methylated amorphous SiO2 with 2.8 Si-CH3/nm² and 1.4 OH/nm² (model of SiOCH), (tert-butyl)(dimethylamino)dimethylsilane adsorbed, slab cell with a surface area of 1.45 nm² | HSE06-D3(BJ)//r²SCAN+rVV10 (remark: not checked against measurements; one patch of a glass that a learned potential made; the slab may have a lower form) | energy change on adsorption of the intact molecule (negative if bound): -0.92 eV
clean W(110) surface, 3-hexyne adsorbed, slab cell with a surface area of 1.13 nm² | rev-vdW-DF2//r²SCAN+rVV10 (remark: this method missed its lab check on desorption) | energy change on adsorption of the intact molecule (negative if bound): -4.49 eV
clean Ru(0001) surface, bis(ethylcyclopentadienyl)ruthenium adsorbed on a full inhibitor layer of benzotriazole (bound by benzotriazole → C6H5N3*; 1.9 per nm²), slab cell with a surface area of 1.57 nm² | optB88-vdW//r²SCAN+rVV10 (remark: not checked against measurements) | energy change on adsorption of the intact molecule (negative if bound): -1.22 eV
amorphous HfO2 with 6.7 OH per nm², HfCl4 adsorbed on a full inhibitor layer of aniline (bound by aniline + OH* → C6H6N* + H2O; 4.2 per nm²), less one molecule per cell,, 1.19 nm² cell | ωB97M-V//r²SCAN+rVV10 (remark: not checked against measurements; it binds more strongly between the inhibitors; one patch of a glass that a learned potential made) | energy change on adsorption of the intact molecule (negative if bound): -1.04 eV
amorphous Si3N4 with 4.3 NH2 and 4.3 NH per nm², tetrakis(tert-butoxo)hafnium adsorbed on a full inhibitor layer of acetic acid (bound by AcOH + NH2* → C2H3O2* + NH3; 4.3 per nm²), 1.16 nm² cell | optB88-vdW//r²SCAN+rVV10 (remark: not checked against measurements; crowded by its periodic images; one patch of a glass that a learned potential made; the slab has a lower form) | energy change on adsorption of the intact molecule (negative if bound): -1.34 eV
bare TiN(100), Mo(C6H6)2 adsorbed on a full inhibitor layer of butanethiol (bound by BuSH → C4H9S* + ½ H2; 5.6 per nm²), less one molecule per cell,, 1.78 nm² cell | rev-vdW-DF2//r²SCAN+rVV10 (remark: not checked against measurements; a structure isn't fully relaxed; the reference layer relaxed to a lower form) | energy change on adsorption of the intact molecule (negative if bound): -0.52 eV
a-Al2O3 (7.2 OH/nm²), bis(ethylcyclopentadienyl)ruthenium adsorbed on a full inhibitor layer of ethanol (bound by EtOH + OH* → C2H5O* + H2O; 5.4 per nm²), slab cell with a surface area of 1.11 nm² | r²SCAN+rVV10 (remark: not checked against measurements; one patch of a glass that a learned potential made; the slab has a lower form) | energy change on adsorption of the intact molecule (negative if bound): -0.76 eV